Simulation summary

MVS run on In₅P₂As₃ (I-4m2), (100) surface plane, film 6.4 angstroms in thickness finished: EA = 4.46 eV
r²SCAN run on KLi2F3 (I4/mmm), (100) surface, 9.4 Å film finished: EA = 0.52 eV
PBEsol+D3(BJ) run on SrCuBiS3 (P21/m), (001) surface, 8.4 Å film finished: EA = 3.16 eV
r2SCAN+rVV10 run on CrCsTe₂ (R-3m), (11-20) surface plane, film 8.3 angstroms in thickness finished: EA = 3.33 eV